formula	system	method	remark	shortest Pd–Pd bond [Å]	length of the longest palladium–palladium bond [Å]	Pd(surface)-Mo(adsorbate) bond distance [Å]
clean Pd(111) surface	surface Pd atom (bonded to 9 Pd, and to Mo of the adsorbate; 0.1 Å below the adsorbate-free surface's top heavy atom; one of 2 alike) beside the adsorbed product of the step MoCl5 → MoCl4* + Cl*, adsorbate coverage of 0.95 per nm²	r2SCAN+rVV10	may be in another magnetic state; the product may have lower forms	2.66	2.80	2.50